First-principles data

Compound, Case, Functional, Remark, Bader charge on the reacting Ni atom in the transition state [e]
α-cristobalite SiO2(101) with 4.9 Q3 silanols (single Si-OH) per nm², "reaction O-Ni(iPr-amd)* + H2 → O-NiH* + HiPr-amd (co-reactant's ligand exchange; following O-H* + Ni(iPr-amd)2 → O-Ni(iPr-amd)* + HiPr-amd; the grafted Ni is bonded to one O and one OH of the surface; iPr-amd = N,N'-diisopropylacetamidinato), surface supercell of 1.63 nm²", r2SCAN+rVV10, the reference surface isn't in its lowest form; the reference surface relaxed to a lower form; the saddle may be that of another motion, 1.08